- a Σ13(510) grain boundary in Cu, second form, with C for its tight atom: PET-MAD (a learned potential) E_seg per defect -0.778 eV, grain boundary excess volume 0.372 Å
- B hopping along Si³⁺-Si³⁺-O at a Si(001)/SiO2 interface, model B (entry 68: Si-Si 2.26 Å, Si-O-Si 167°): PET-MAD (a learned potential) total-energy change for the migration step -2.37 eV, activation energy for migration 0.846 eV
- Σ11(113) Ir grain boundary with Si segregated to interstitial site 1: r2SCAN meta-GGA E_seg per defect -0.718 eV, grain boundary excess volume 1.06 Å, specific grain boundary resistance 0.7485 fΩ m²
- second variant of the (10-13) ruthenium grain boundary with one atom removed from the large-volume site and one from the small-volume site in a 2-fold cell: PET-MAD (a learned potential) E_seg per defect -0.265 eV, γGB 2.35 J/m², grain boundary excess volume 0.511 Å
- O-to-O hop of silicon past substitutional tin on the Si⁴⁺ site in model B of the Si(110)–SiO2 interface (Si–O–Si bond angles 130° and 122° around site 9): HSE06 hybrid DFT formation energy with the atom's chemical potential taken in crystalline Si 2.67 eV, total-energy change for the migration step -2.32 eV
- As for Si in the film (site 8, with 3 Ti, 1 Ge and 1 Si as neighbours) at a contact of amorphous Ti0.50(Si,Ge)0.50 on Si0.5Ge0.5, sample 7: PET-MAD (a learned potential, unrelaxed) segregation energy relative to the bulk -0.901 eV
- fluorine atom jumping along Si⁰–Si³⁺–O at a thick interface between (001) silicon and SiO2 (entry 22 of model H, 2.42 Å Si–Si bond, 142° Si–O–Si angle): HSE06 hybrid DFT formation energy with the atom's chemical potential taken in crystalline Si -1.73 eV, total-energy change for the migration step -0.0639 eV, activation energy for migration 2.63 eV
- AlF + H3Si–SiH3 insertion reaction: OrbMol (a learned potential, on PBE0 structures) insertion barrier height 155.92 kJ mol⁻¹, product energy relative to separated reactants -40.48 kJ mol⁻¹, singlet–triplet gap of the inserting species 70.23 kJ mol⁻¹
- Cu Σ17(410) GB with interstitial S (site 1), a loose-site vacancy and a tight-site vacancy: r2SCAN (our DFT code, on a learned potential's structure) specific grain boundary resistance 0.8552 fΩ m²
- substitutional gallium impurity at the a-Ti0.50(Si,Ge)0.50-on-Si0.5Ge0.5 contact (sample 3, atomic plane 3, Si site 1, first shell of 2 Ge and 2 Si): a tunnelling model on r2SCAN (VASP, relaxed, k points: 4) log10 of the specific contact resistance in Ω cm² -9.20
- B substituting for Ge in the film of an amorphous Ti0.33(Si,Ge)0.67 contact on Si0.5Ge0.5 (site 1, 1 Ti and 4 Ge neighbors, sample 2): PET-MAD (a learned potential, unrelaxed) segregation energy relative to the bulk 0.133 eV
- a Σ3(111) grain boundary in Cu with O in hole 3, in a 3-fold cell: PET-MAD (a learned potential) E_seg per defect -0.245 eV, γGB -0.216 J/m², grain boundary excess volume 0.589 Å
- Ga substituting for Si in plane 2 (site 3, 4 Si neighbors) at the a-Zr0.50Si0.50/Si interface, sample 1: a tunnelling model on HSE06 + SOC log10 of the specific contact resistance in Ω cm² -9.01
- Mo Σ3(112) grain boundary with a vacancy at the loose site (2-fold supercell): r2SCAN (our DFT code, relaxing) E_seg per defect -0.467 eV, grain boundary excess volume 0.486 Å
- B substituting for Si in plane 4 (site 1, 4 Si neighbors) at the a-Ti0.50Si0.50/Si interface, sample 1: PET-MAD (a learned potential, unrelaxed) segregation energy relative to the bulk -0.215 eV
- In for Si in plane 1 (site 2, with 1 Ti, 3 Ge and 1 Si as neighbours) at a contact of amorphous Ti0.33(Si,Ge)0.67 on Si0.5Ge0.5, sample 3: HSE06 + SOC segregation energy relative to the bulk -1.24 eV, change in electron Schottky barrier height 0.354 eV
- Co Σ5(210) GB with H_i (site 2) + P_Co (tight site): LDA (SIESTA, relaxed, single-ζ) specific grain boundary resistance 0.8245 fΩ m²
- O2 on a monolayer of Cd on W(110), with oxygen at 3/8 ML, beside the pair: PET-MAD (a learned potential) O2 dissociation barrier 0.00 eV, dissociative ΔE_ads of O2 -4.28 eV
- O2 on a monolayer of Os on Ni(111) at +7% strain, with oxygen at 3/4 ML: BEEF-vdW (Quantum ESPRESSO) (remark: may be unconverged) electron work function prior to the arrival of O2 6.39 eV
- tin dopant replacing silicon at film site 15, next to 7 Ti and 1 Si atoms, in sample 1 of an amorphous Ti0.62Si0.38 contact to silicon: PET-MAD (a learned potential, unrelaxed) segregation energy relative to the bulk 0.964 eV
- Ga hop at Si(001)/SiO2 (interface model B, ε = +3.0%, path Ge→O→Si²⁺, Ge in place of Si²⁺, across site 13, θ(Si-O-Si) = 143°): HSE06 hybrid DFT total-energy change for the migration step 1.05 eV, activation energy for migration 1.31 eV
- Sb migration along the Si⁰-Si¹⁺-O path at the Si(111)/SiO2 interface (model A, entry 40: Si-Si bond length 2.33 Å, Si-O-Si bond angle 140°) under +6.0% strain: PET-MAD (a learned potential) total-energy change for the migration step 0.997 eV, activation energy for migration 1.23 eV
- Si hopping along C(for Si³⁺)-O-Si⁴⁺ at a Si(001)/SiO2 interface, model B (across 1: Si-O-Si 123°) at +2.0% strain: PET-MAD (a learned potential) total-energy change for the migration step 1.96 eV, activation energy for migration 3.19 eV
- oxygen adsorbed on a single atomic layer of rhodium on iridium (111) after a dose of 50 langmuir of O2 at 450 kelvin: kinetic Monte Carlo on the mean of r2SCAN and BEEF-vdW O coverage 0.50 ML
- Σ19(331) GB of Ir decorated with N in interstice 1: LDA (CP2K, on a learned potential's structure) specific grain boundary resistance 0.7546 fΩ m²
- S substituting for Si in atomic layer 1 of the interface between amorphous Ti0.33Si0.67 and Si (site 2, coordinated by 1 Ti and 4 Si, sample 3): r2SCAN meta-GGA dopant-induced volume change -2.34 Å³, residual energy E_res after removing the dopant 0.0015 eV, magnitude of the residual volume change after removing the dopant 0.28 Å³
- oxygen adsorbed on a single atomic layer of platinum on iridium (111) after a dose of 300 langmuir of O2 at 250 kelvin: kinetic Monte Carlo on r2SCAN (VASP) O coverage 0.00 ML
- O/Th(111) system at an applied strain of +2%: r2SCAN (VASP, four layers) energy of adsorption of oxygen at 1/4 ML surface coverage -5.67 eV, adsorption energy of oxygen on increasing the coverage from 1/4 to 1/2 ML -5.63 eV, adsorption-induced work-function shift ΔΦ at θ = 1/4 ML -0.039 eV, O–surface stretching frequency at 1/4 ML 347 cm⁻¹
- Σ27(115) copper grain boundary modeled in a 2-fold cell with the atom at the small-volume site removed: PET-MAD (a learned potential) E_seg per defect -0.458 eV, γGB 1.13 J/m², grain boundary excess volume 0.311 Å
- Pb hopping along Si⁰-Sn(for Si²⁺)-O at a rough Si(001)/SiO2 interface (entry 7: Si-Si 2.40 Å, Si-O-Si 132°) at +3.0% strain: HSE06 hybrid DFT formation energy with the atom's chemical potential taken in crystalline Si 0.874 eV, total-energy change for the migration step -0.945 eV
- N hopping along O-Si⁴⁺-O in amorphous SiO2, model B (around 140: Si-O-Si 164° and 145°): PET-MAD (a learned potential) total-energy change for the migration step -0.447 eV, activation energy for migration 2.57 eV
- O adsorbed on monolayer Ni on Cu(111): r2SCAN (VASP, four layers) energy of adsorption of oxygen at 1/4 ML surface coverage -2.82 eV, adsorption-induced work-function shift ΔΦ at θ = 1/4 ML 0.80 eV